* barium magnesium lead silicide (BaMg4Pb2Si) [P4/mmm, tetragonal]: HSE06 theoretical band-gap energy 0.0 eV